Computed values

crystal	symmetry	functional	result	lab value
La5Ru2Pd	I4/mcm, #140	DFT-r2SCAN	Pd 4d orbital occupancy per atom 9.3; band center ε_4d − E_F of occupied Pd states -2.92 eV	-
LiInMo2O8	C2/c, #15	DFT-r2SCAN	shear modulus 55.7 GPa; Young's modulus 145 GPa; lateral contraction ratio ν 0.30; density 5.35 g/cm³; bulk modulus 121 GPa; elastic anisotropy index Aᵁ 0.18	LiInMo2O8 (phase not stated): density 4.21 g/cm³ (single crystal)